Formula, Space group, Functional, Theoretical energy band gap [eV]
ordered Ti₃In₀.₇₅Al₀.₂₅, No. 123, DFT-r2SCAN, 0.0
Pa2Ru3Si, R-3m, DFT-r2SCAN, 0.0